Within r²SCAN, the neutral Sn vacancy (V(Sn)) (site 2 of 3) in SnGe in P-6m2 (36 atoms per supercell) (remark: doubtful: a label or description may not fit the structure that was computed) is found to have an average nearest-neighbor outward relaxation at the defect site of -0.753 Å and a maximum displacement of a host atom from its unrelaxed position of 2.435 Å.
Within r²SCAN, neutral Cu on the Mg site (Cu(Mg)) in MgLa2Cu2 in P4/mbm (30 atoms per supercell) is found to have an average nearest-neighbor outward relaxation at the defect site of -0.030 Å and a maximum displacement of a host atom from its unrelaxed position of 0.163 Å.
Within GGA-PBEsol, neutral Ni on the Cu site (Ni(Cu)) in Co3Ni3Cu in P63/m (28 atoms per supercell) is found to have an average nearest-neighbor outward relaxation at the defect site of -0.012 Å and a maximum displacement of a host atom from its unrelaxed position of 0.017 Å.
A neutral Y vacancy in Y3ScO in Pm-3m (35-atom cell) was studied in r²SCAN, where its average nearest-neighbor outward relaxation at the defect site equals 0.246 Å and its maximum displacement of a host atom from its unrelaxed position equals 0.246 Å.
Neutral Fe on the Sc site (Fe(Sc)) (site 2 of 5) in Sc12FeAl3 in P4/mmm (32 atoms per supercell) was studied in r²SCAN, where its average nearest-neighbor outward relaxation at the defect site equals -0.101 Å and its maximum displacement of a host atom from its unrelaxed position equals 0.162 Å.
A neutral Sn vacancy (3-fold site) in PbCdSn2S4 in Pm (32-atom cell) was studied in r²SCAN+rVV10, where its average nearest-neighbor outward relaxation at the defect site equals 0.001 Å and its maximum displacement of a host atom from its unrelaxed position equals 0.368 Å.
Neutral Ga on the Al site (Ga(Al)) (site 1 of 3) in In2Ga2Al3N7 in Cm (28 atoms per supercell) was studied in HSE, where its average nearest-neighbor outward relaxation at the defect site equals 0.049 Å and its maximum displacement of a host atom from its unrelaxed position equals 0.054 Å.
The neutral Hg vacancy (V(Hg)) in CdHgSeTe in R3m (28 atoms per supercell) was studied in r²SCAN, where its average nearest-neighbor outward relaxation at the defect site equals -0.134 Å and its maximum displacement of a host atom from its unrelaxed position equals 0.253 Å.